Computed values

Calculations on Ta$_4$Cr$_3$C$_7$ (No. 146) (parallel spin alignment) with DFT-LDA (remark: doubtful) yield a volume of 9.8 Å³/atom.